Simulation summary

* Ac₂SH₄ (#166), neutral vacant H site (11-fold site), 49-atom host supercell, chemical potentials taken from the elemental phases: DFT (PBEsol) defect formation enthalpy ΔH_f 1.18 eV